ZrSiC2 (space group P3m1); r2SCAN meta-GGA (remark: doubtful: it includes the strain energy of another functional's geometry); formation energy from the elements -0.19 eV atom⁻¹